First-principles data

At the r²SCAN level, Li2GeI4 (Cmcm, orthorhombic) (spin-paired calculation) shows a formation enthalpy of -0.89 eV atom⁻¹.